Simulation summary

1. the gas-phase dissociation SnMe2F → SnMe2 + F: B2GP-PLYP-D3(BJ)//ωB97X-D3(BJ) (remark: not checked against measurements) bond dissociation energy at 0 K 3.97 eV
2. gas-phase dissociation As(NMe2)2 → As(NMe2) + NMe2: ωB97M-V//ωB97X-D3(BJ) (remark: not checked against measurements; a ground state's spin is unsure) bond dissociation energy at 0 K 2.34 eV
3. gas-phase dissociation BCl2(NMe2) → BCl(NMe2) + Cl: ωB97M-V//ωB97X-D3(BJ) (remark: not checked against measurements) bond dissociation energy at 0 K 5.25 eV
4. the gas-phase dissociation Rh(O2CH) → Rh + O2CH: CCSD(T)//ωB97X-D3(BJ) (remark: not checked against measurements; a ground state's spin is unsure; an atom's spin-orbit lowering may be too small) bond dissociation energy at 0 K 3.83 eV
5. gas-phase dissociation Pt(CO)2(CNMe) → Pt(CO)2 + CNMe, CNMe: methyl isocyanide: PBE0-D3(BJ)//ωB97X-D3(BJ) (remark: not checked against measurements) bond dissociation energy at 0 K 1.32 eV
6. gas-phase dissociation HfCl4(NHMe2) → HfCl3(NHMe2) + Cl: PBE0-D3(BJ)//ωB97X-D3(BJ) (remark: not checked against measurements) bond dissociation energy at 0 K 5.06 eV
7. ReO₂H → ReO₂ + H (gas phase): PBE0-D3(BJ)//ωB97X-D3(BJ) (remark: not checked against measurements; a ground state's spin is unsure) bond dissociation energy at 0 K 3.21 eV
8. the gas-phase dissociation SiCl(SH) → SiCl + SH: B2GP-PLYP-D3(BJ)//ωB97X-D3(BJ) (remark: not checked against measurements) bond dissociation energy at 0 K 3.60 eV
9. MoO₂Cl₂(OH₂) → MoOCl₂(OH₂) + O (gas phase): ωB97M-V//ωB97X-D3(BJ) (remark: not checked against measurements) bond dissociation energy at 0 K 5.31 eV
10. the gas-phase dissociation As(O)H → AsH + O: ωB97M-V//ωB97X-D3(BJ) (remark: not checked against measurements) bond dissociation energy at 0 K 4.56 eV
11. gas-phase dissociation Mo(CO)4(SMe2) → Mo(CO)4 + Me2S: ωB97M-V//ωB97X-D3(BJ) (remark: not checked against measurements) bond dissociation energy at 0 K 1.36 eV
12. AlF₂Br → AlF₂ + Br (gas phase): PBE0-D3(BJ)//ωB97X-D3(BJ) (remark: not checked against measurements) bond dissociation energy at 0 K 4.17 eV
13. gas-phase dissociation ZnH(OtBu) → ZnH + OtBu: B2GP-PLYP-D3(BJ)//ωB97X-D3(BJ) (remark: not checked against measurements) bond dissociation energy at 0 K 3.91 eV
14. gas-phase dissociation Si(iBu)Cl2 → SiCl2 + iBu: B2GP-PLYP-D3(BJ)//ωB97X-D3(BJ) (remark: not checked against measurements) bond dissociation energy at 0 K 1.98 eV
15. POCl → PO + Cl (gas phase): CCSD(T)//ωB97X-D3(BJ) (remark: not checked against measurements) bond dissociation energy at 0 K 3.69 eV
16. In(AsH₃) → In + AsH₃ (gas phase): CCSD(T)//ωB97X-D3(BJ) (remark: not checked against measurements) bond dissociation energy at 0 K -0.02 eV